First-principles data

Crystal  System  Theory  Remark  Result
clean Mo(110)  C atom (bonded to 3 H and Al, and to Mo of the surface; one of 3 alike) of intact adsorbed AlMe3, coverage 0.89 per nm²  r2SCAN+rVV10  at best metastable, as a reacted form is lower  smallest bonded C–H distance 1.09 Å; distance from C to its farthest bonded H neighbor 1.12 Å; C-Al bond distance 2.00 Å; adsorbate–surface C–Mo bond length 2.64 Å; Δz above the uppermost heavy atom of the adsorbate-free surface 2.7 Å
p(2×2)-O/Ir(111) (0.25 ML, fcc hollow)  C atom (in C2H5Ga; bonded to 3 H and C) of reacted GaEt3 (split into C2H5Ga (on Ir and O), C2H5 (on O) and C2H5 (on Ir)), coverage 0.98 per nm²  r2SCAN+rVV10  other products may be lower  smallest bonded C–H distance 1.09 Å; distance from C to its farthest bonded H neighbor 1.10 Å; C-C bond distance 1.53 Å; Δz above the uppermost heavy atom of the adsorbate-free surface 2.4 Å
clean Co(0001)  C atom (bonded to 3 H and Si; one of 2 alike) of intact adsorbed SiMe2(NMe2)2, coverage 1.19 per nm²  r2SCAN+rVV10  -  smallest bonded C–H distance 1.09 Å; distance from C to its farthest bonded H neighbor 1.10 Å; C-Si bond distance 1.85 Å; Δz above the uppermost heavy atom of the adsorbate-free surface 3.3 Å
bare C54-TiSi2(001)  C atom (in C3H9Pt; bonded to 3 H and Pt, and to Ti of the surface; one of 2 alike) of reacted Pt(MeCp)Me3 (split into C3H9Pt (on Si and Ti) and C6H7 (on Ti)), coverage 0.64 per nm²  r2SCAN+rVV10  the thin slab distorts; the surface is metastable, as it has a lower form; other products may be lower  smallest bonded C–H distance 1.09 Å; distance from C to its farthest bonded H neighbor 1.13 Å; C-Pt bond distance 2.13 Å; adsorbate–surface C–Ti bond length 2.34 Å; Δz above the uppermost heavy atom of the adsorbate-free surface 2.3 Å